Computed values

SrPd$_2$As$_2$ (#139), +2% (001) biaxial strain | revTPSS (remark: doubtful: the k-mesh, or the interpolation on it, may be too coarse) | electronic density of states near the Fermi level (within about 0.2 eV): 0.397 states/eV per atom
GeSi (Fm-3m) | DFT (r2SCAN) | electronic density of states near the Fermi level (within about 0.2 eV): 0.417 states/eV per atom | mean Fermi speed: 14.19 10⁵ m/s | shear modulus (VRH average): 34.75 GPa | Young's modulus E in the Hill approximation: 92.42 GPa | stiffness matrix element C11: 184.3 GPa | stiffness matrix element C12: 43.58 GPa